1. rutile iridium oxide, neutral boron in an interstitial position (B_i), 24-atom host supercell, Ir-rich regime: GGA-PBEsol E_f 0.5 eV
2. TaSn2S5Se, neutral antisite tin on the sulfur sublattice (Sn_S) (site 3 of 3) in a sheet, 36 atoms per supercell, pure elements as reference: PET-MAD-S 1.6 (machine-learned potential) E_f 1.9 eV
3. G-phase Ti6Ni16Ge7, neutral nickel interstitial (Ni_i), 29 atoms per supercell, pure elements as reference: GGA-PBEsol E_f -0.3 eV
4. Sn3GeO8 (Immm), neutral O vacancy (site 1 of 3), 24-atom cell, from the pure elements: MACE-MPA-0 (machine-learned potential) E_f 4.2 eV
5. CrB-type zirconium monosilicide, neutral silicon vacancy (V_Si), 24-atom host supercell, Si-rich regime: revPBE (remark: doubtful: it includes the strain energy of another functional's geometry) E_f 2.6 eV
6. Ir2PdCuB2 (Cc), neutral Cu-on-B antisite (next to 1 Cu, 4 Ir and 2 Pd), 24-atom cell, from the pure elements: SevenNet-0 (machine-learned potential) E_f 2.3 eV
7. CrSeTe (P3m1, #156), neutral tellurium vacancy (V_Te), 27 atoms per supercell, pure elements as reference: PET-OMat-S (machine-learned potential) (remark: doubtful: it includes the strain energy of another functional's geometry) E_f 0.9 eV
8. Sc4InN5 (Immm, #71), neutral nitrogen interstitial (N_i), 30 atoms per supercell, pure elements as reference: GGA-PBE E_f 3.5 eV
9. SbI3 (antimony triiodide) (P-31m, #162), neutral iodine vacancy (V_I), 24-atom host supercell, I-rich regime: revPBE+D3(BJ) E_f 2.4 eV
10. MgCd2Zn2S5 (Cm, #8), neutral antisite cadmium on the zinc sublattice (Cd_Zn) (site 1 of 2), 30 atoms per supercell, pure elements as reference: PET-OMAD-S (machine-learned potential) E_f 0.3 eV
11. TiSnSe4 (P3m1, #156), neutral tin interstitial (Sn_i), 24 atoms per supercell, pure elements as reference: DFT-LDA (remark: doubtful: it includes the strain energy of another functional's geometry) E_f 0.0 eV
12. Ag2AlGaS4 (I-4, #82), neutral antisite aluminum on the gallium sublattice (Al_Ga), 32 atoms per supercell, pure elements as reference: WC (remark: doubtful: it includes the strain energy of another functional's geometry) E_f -1.0 eV